First-principles data

* AgNaTa2O6 in Amm2: DFT (PBEsol) (remark: without LO-TO splitting) highest phonon wavenumber at q = 0 (without LO–TO splitting) 883 cm-1
* Au3SbY4 in #139: BEEF-vdW volume 24.6 Å3/atom
* GeIrTa in #111: r2SCAN meta-GGA volume 18.3 Å3/atom
* AlPZr3 in #63: HSEsol average DOS within approximately ±0.2 eV of the Fermi level 0.564 states/eV per atom
* F6PbW in #87: MACE-MPA-0 (machine-learned potential) (remark: doubtful) bulk elastic modulus 45 GPa
* epsilon-Ag3Sn in Pmmn, -1% biaxial strain in the (100) plane: r2SCAN meta-GGA average DOS within approximately ±0.2 eV of the Fermi level 0.264 states/eV per atom, strain-induced change in total energy 1.493 meV per atom, average of the two in-plane principal stresses (tension taken as positive) -1.232 GPa
* Al3NiRu2 in #123, +1.6% strain applied along the [001] axis: MACE-MPA-0 (machine-learned potential) volume 13.2 Å3/atom
* C12H10I2ZnN2O4 in #2: r2SCAN+D3(BJ) E_form -0.40 eV/atom
* Ca2NCl in R-3m: vdW-DF2 (remark: without LO-TO splitting) highest phonon wavenumber at q = 0 (without LO–TO splitting) 423 cm-1
* YAuO2 in P63/mmc, -0.5% biaxial strain in the (0001) plane: DFT (PBEsol) (remark: doubtful: the run may have ended in a false, metastable or unconverged electronic or spin state) direction-averaged optical dielectric constant 5.739
* Ag2LiPt5 in #139, (001) plane strained biaxially by +3%: r2SCAN meta-GGA cell parameter a 4.028 Å, lattice constant c 15.35 Å, ρ 15.97 g cm⁻³, nearest-neighbor distance averaged over all atoms 2.729 Å, minimum distance from Ag to its nearest neighbors 2.849 Å, maximum first-shell bond length around silver 2.886 Å
* ordered CrS1.5Se0.5 in #156, (0001) plane strained biaxially by +0.5%: r2SCAN+D3(BJ) strain-induced change in total energy 0.632 meV per atom, average of the two in-plane principal stresses (tension taken as positive) 1.236 GPa
* CaHLi2P in #63: r2SCAN+rVV10 electron band mass 1.03 mₑ
* CdMgS4SnZn in #82: HSE06 hybrid DFT theoretical band-gap energy 1.66 eV
* ordered CoGa0.8Al0.2 in #123: HSE06 hybrid DFT theoretical band-gap energy 0.00 eV
* B1 TbTe, (110) plane strained biaxially by -2%: DFT (PBEsol) average of the two in-plane principal stresses (tension taken as positive) -1.989 GPa
* ZnMoO4 in I41/a: DFT (PBEsol) lowest q = 0 optical phonon frequency ν_opt (minus sign if imaginary) -75.41 cm-1
* AlPd7 in #139: DFT (PBEsol) average DOS within approximately ±0.2 eV of the Fermi level 1.121 states/eV per atom
* Sc2SbTe in R-3m: DFT-LDA Debye temperature derived from elastic moduli 305.3 K
* hexagonal diamond Si in #194, (11-20) plane strained biaxially by -2.4%: Stillinger-Weber (force field) strain-induced change in total energy 13.23 meV per atom, average of the two in-plane principal stresses (tension taken as positive) -4.446 GPa
* Hf5Te4 in #87: HSE06 hybrid DFT E_form -0.75 eV/atom
* Br2I4NbRb2 in #139: WC (remark: doubtful: it includes the strain energy of another functional's geometry) E_form -1.22 eV/atom
* CoNi2 in #12, uniaxial ε_[010] = -3%, ε⊥ = 0: PET-OMat-S (machine-learned potential) strain-induced change in total energy 8.348 meV per atom, σ (uniaxial, tension positive) -8.508 GPa
* HfWN in P4/nmm: r2SCAN meta-GGA ρ 15.75 g cm⁻³, nearest-neighbor distance averaged over all atoms 2.217 Å, cell parameter a 3.195 Å, lattice constant c 7.771 Å, average distance from the W site to the atoms in its nearest-neighbour shell 2.198 Å